DFT results

According to r²SCAN, Sr2NiHfS5 (space group Cmc21) has a magnitude of C$_Q$(Hf) of 1641 MHz and a highest-frequency Hf NQR line of 342 MHz.
At the r²SCAN level, PdRbH (space group Cmcm, no. 63) shows a magnitude of C$_Q$(H) of 0.042 MHz and a highest-frequency H NQR line of 0.039 MHz.
According to r²SCAN+rVV10, Cu$_3$SrBa (space group P3m1, no. 156) has a magnitude of C$_Q$(Sr) of 22.5 MHz and a highest-frequency Sr NQR line of 3.75 MHz.
At the r²SCAN level, TaSrTeO$_6$ (space group P$\bar{3}$1c, no. 163) shows a magnitude of C$_Q$(Ta) of 368 MHz, a highest-frequency Ta NQR line of 78.9 MHz, an electric field gradient (EFG) V$_{zz}$ at tellurium nuclei of 0.92 ×10²¹ V/m², a η of the EFG at Te of 0.00, an electric field gradient (EFG) V$_{zz}$ at oxygen nuclei of 7.77 ×10²¹ V/m² and a η of the EFG at O of 0.21.
At the r²SCAN level, Ru$_2$LaPN (space group Cmcm, no. 63) shows a magnitude of C$_Q$(N) of 0.226 MHz and a highest-frequency N NQR line of 0.207 MHz.
According to r²SCAN+U, CoKTeO$_6$ (space group P312, no. 149) has a magnitude of C$_Q$(Co) of 160 MHz, a highest-frequency Co NQR line of 34.2 MHz, an electric field gradient (EFG) V$_{zz}$ at tellurium nuclei of 3.70 ×10²¹ V/m², a η of the EFG at Te of 0.00, an electric field gradient (EFG) V$_{zz}$ at oxygen nuclei of -10.5 ×10²¹ V/m² and a η of the EFG at O of 0.89.
At the r²SCAN+U level, LiCoFeO4 (space group Imma) shows a magnitude of C$_Q$(Co) of 10.4 MHz, a highest-frequency Co NQR line of 2.06 MHz, an electric field gradient (EFG) V$_{zz}$ at iron nuclei of 14.9 ×10²¹ V/m² and a η of the EFG at Fe of 0.00.
At the r²SCAN level, Co$_4$HfAs$_2$ (space group P4$_2$/mnm, no. 136) shows a magnitude of C$_Q$(Co) of 26.5 MHz, a highest-frequency Co NQR line of 5.25 MHz, an electric field gradient (EFG) V$_{zz}$ at arsenic nuclei of -2.59 ×10²¹ V/m², a η of the EFG at As of 0.69, a magnitude of C$_Q$(As) of 19.4 MHz and a highest-frequency As NQR line of 10.5 MHz.
At the r²SCAN level, RbAsP$_2$O$_8$ (space group P$\bar{3}$, no. 147) shows a magnitude of C$_Q$(As) of 3.39 MHz, a highest-frequency As NQR line of 1.70 MHz, an electric field gradient (EFG) V$_{zz}$ at phosphorus nuclei of -5.77 ×10²¹ V/m² and a η of the EFG at P of 0.00.
At the r²SCAN level, CrZn$_2$MgN$_4$ (space group Pmn2$_1$, no. 31) shows a magnitude of C$_Q$(Zn) of 3.93 MHz, a highest-frequency Zn NQR line of 1.11 MHz, an electric field gradient (EFG) V$_{zz}$ at chromium nuclei of -0.28 ×10²¹ V/m², a η of the EFG at Cr of 0.62, a magnitude of C$_Q$(Cr) of 1.01 MHz and a highest-frequency Cr NQR line of 0.538 MHz.
At the r²SCAN level, CoBaP (space group P2$_1$/c, no. 14) shows a magnitude of C$_Q$(Co) of 59.7 MHz, a highest-frequency Co NQR line of 12.0 MHz, an electric field gradient (EFG) V$_{zz}$ at phosphorus nuclei of 3.15 ×10²¹ V/m² and a η of the EFG at P of 0.37.
According to r²SCAN+rVV10, Rb$_2$Cs$_2$OCl$_2$ (space group I4/mmm, no. 139) has a magnitude of C$_Q$(Rb) of 62.3 MHz, a highest-frequency Rb NQR line of 31.4 MHz, an electric field gradient (EFG) V$_{zz}$ at oxygen nuclei of 0.161 ×10²¹ V/m², a η of the EFG at O of 0.00, a magnitude of C$_Q$(O) of 0.100 MHz and a highest-frequency O NQR line of 0.030 MHz.